Calculated properties

Calculations on MgSb₄Se₇ [P3̄m1, No. 164] with r2SCAN+rVV10 yield an enthalpy of formation of -0.46 eV/atom.